Simulation summary

| Crystal | Space group | System | Method | Remark | Result |
|---|---|---|---|---|---|
| gaseous Mg(thd)2 | - | name: bis(2,2,6,6-tetramethyl-3,5-heptanedionato)magnesium | ωB97M-V without VV10//ωB97X-D3(BJ) | - | dipole moment 0.03 D |
| cubic metallic rhodium | No. 225 | point defect Nb_Rh | RPBE + defect scattering theory | - | residual resistivity in the dilute limit 2.37 μΩ cm per at.% |
| amorphous HfO2 between Ti3AlC(001) electrodes | - | Al atom (bonded to 7 Ti at 2.73 to 2.89 Å and 2 Hf at 2.76 to 3.02 Å; in the electrode's outer plane) in a stack | r2SCAN ΔSCF | atoms' shifts narrowly missed their lab check; one small model of the interface; the stack's own moments are left out; the frozen core made Al's shifts 12% off in test molecules | core-level Al 2p binding-energy shift (relative to the mean line inside the electrode) -0.52 eV |
| zinc-blende carborundum | - | O_C–V_C, 3C polytype, charge +1, spin 1/2, about Cs symmetry, nucleus: Si with 3 C at 1.87 to 1.91 Å and 1 Si at 2.63 Å, with the most spin, mean of 2 alike | DD-PBE0 on HSE06 geometries | the isotropic part lacks core polarization | isotropic ²⁹Si hyperfine coupling a -207 MHz; axial ²⁹Si hyperfine coupling b (A∥ = a + 2b) -28.5 MHz |
| AlN(10-10), initially unterminated, after 3.2 N/nm² were exchanged for 3 F each | - | 0.93 nm² surface cell | r2SCAN+rVV10 | - | highest occupied level of the slab's upper half (relative to vacuum) -9.84 eV; lowest unoccupied level of the slab's upper half (relative to vacuum) -4.46 eV |
| gas-phase electron-impact dissociative ionization e + BaI₂ → BaI⁺ + I + 2e | - | - | B2GP-PLYP-D3(BJ)//ωB97X-D3(BJ) | not checked against measurements | thermochemical threshold energy at 0 K 8.68 eV |
| InP (F-43m) with S on 3.12% of the P sites (6.1×10²⁰ cm⁻³) | - | periodic array of neutral dopants, at the undoped r2SCAN+rVV10 lattice | r²SCAN | the same calculation in HSE06 missed its lab check | change from spin-orbit coupling in the optical effective mass (undoped host with as many electrons in rigid bands) 1 % |
| •C≡Si3 defect near the interface of SiO₂ on polar-face 4H-SiC in model 2 | - | d = 1.0 Å into 4H-SiC, interface 2: SiO₂/C-face 4H-SiC(000-1) | HISS | one site in one model; the same calculation in HSE06 failed its lab check | effective correlation energy U (charge 0) 2.23 eV |